According to r2SCAN+rVV10, AsOF in No. 4 has a ΔE<sub>hull</sub> of 10 meV per atom, a cohesive energy of the solid of 4.00 eV per atom and a density ρ of 3.81 g/cm³.
At the DFT-r2SCAN level, Y<sub>2</sub>NiP<sub>2</sub> in No. 194 shows an elastic constant C<sub>11</sub> of 200 GPa, an elastic constant C<sub>12</sub> of 74.9 GPa, an elastic constant C<sub>13</sub> of 78.3 GPa, an elastic constant C<sub>33</sub> of 163 GPa and an elastic constant C<sub>44</sub> of 73.8 GPa.
According to DFT-r2SCAN, NaCr<sub>3</sub>V<sub>2</sub>Se<sub>8</sub> in No. 12 has a magnetic moment on the vanadium atom of 1.85 Bohr magnetons.
At the DFT-r2SCAN level, CuBS<sub>2</sub> in No. 122 shows an effective mass of holes in the a–b plane of 1.0 m0 and a m<sub>h</sub>* (∥ c) of 0.91 m0.